| compound | symmetry | theory | mass per unit volume [g/cc] | decomposition energy ΔE$_d$ (compound minus competing phases) [meV per atom] | cohesive energy of the solid [eV per atom] |
|---|---|---|---|---|---|
| YPSe$_3$ | Pna2$_1$ | r²SCAN+rVV10 | 4.74 | 79 | 4.27 |
| PtIn$_2$GeS$_5$ | C2/m | r²SCAN+rVV10 | 5.51 | 45 | 4.06 |